Computed values

r2SCAN+U and HSE06 gives nickel pyrovanadate (C2/m) an electronic contribution to the dielectric constant of 4.91, an ionic contribution to the dielectric constant of 32.1, an index of refraction of 2.22, an optical anisotropy Δn of 0.116, a sub-bandgap reflectance of 0.143 and an α_e of 17.5 Å³ per formula unit.

r2SCAN meta-GGA predicts that Sc5CsS8 (C2/m) has a Cs root mean square displacement (1D RMSD) at 298 K of 0.168 Å, a Sc root mean square displacement (1D RMSD) at 298 K of 0.091 Å and a S root mean square displacement (1D RMSD) at 298 K of 0.090 Å.

r2SCAN+SOC predicts that InGeSe3 (P-31m) (remark: The undoped crystal's own electrons and holes change the coefficient by 10 μV/K or more up to 10¹⁸ per cm³ at 900 K, and the second set's often at heavier doping and lower temperature too. Those values hang on the gap, and on giving electrons and holes the same relaxation time. r2SCAN usually makes a gap too narrow. HSE06 gives these bands a gap of 1.38 eV) has an undoped Seebeck coefficient α at 600 K (scattering rate ∝ DOS) of -836 μV/K and an undoped Seebeck coefficient α at 900 K (scattering rate ∝ DOS) of -545 μV/K.

r2SCAN+SOC predicts that electrons in SrZr(BO3)2 (R-3) has a S (900 K, doping 1e+18 cm⁻³) of -818 μV/K, a S (900 K, doping 1e+19 cm⁻³) of -620 μV/K, a S (900 K, doping 1e+20 cm⁻³) of -421 μV/K and a S (900 K, doping 1e+21 cm⁻³) of -224 μV/K.

r2SCAN+SOC gives SrCaAs2 (P-62m) (remark: The undoped crystal's own electrons and holes change the coefficient by 10 μV/K or more up to 10¹⁸ per cm³ at 300 K, up to 10¹⁹ at 600 K and up to 10²⁰ at 900 K, and the second set's often at heavier doping and lower temperature too. Those values, of which some even have their sign reversed, hang on the gap, and on giving electrons and holes the same relaxation time. r2SCAN usually makes a gap too narrow. HSE06 gives these bands a gap of 0.57 eV) an undoped Seebeck coefficient α at 300 K (scattering rate ∝ DOS) of 269 μV/K, an undoped Seebeck coefficient α at 600 K (scattering rate ∝ DOS) of 71 μV/K and an undoped Seebeck coefficient α at 900 K (scattering rate ∝ DOS) of -12 μV/K.

r2SCAN+rVV10 and r2SCAN predicts that Cd4Te3Se (R3m) has a maximum longitudinal piezoelectric stress coefficient of 0.16 C/m², a maximum longitudinal piezoelectric coefficient d_33* of 3.6 pC/N, a max. shear d coefficient of 5.8 pC/N, an unsigned hydrostatic piezo coefficient d_h of 0.5 pC/N, a maximum longitudinal piezoelectric voltage coefficient of 38.6 mV m/N and a largest electromechanical coupling k_t² of 0.4 %.

r2SCAN meta-GGA predicts that TiSrSi3O9 (P-6c2) has a most intense Raman peak of 937 1/cm, an integrated intensity of the strongest Raman line as a percentage of the total of 15, a Raman scattering efficiency of the most intense mode of 40 ×10⁻⁹ per cm per sr, a Raman scattering efficiency integrated over the whole spectrum of 260 ×10⁻⁹ per cm per sr and an average high-frequency dielectric constant ε_∞ of 3.09.

HSE06+SOC predicts that CB electrons in NbAg3Se2S2 (Cmm2) has a S (600 K, doping 1e+18 cm⁻³) of -704 μV/K, a S (600 K, doping 1e+19 cm⁻³) of -506 μV/K, a S (600 K, doping 1e+20 cm⁻³) of -309 μV/K and a S (600 K, doping 1e+21 cm⁻³) of -122 μV/K.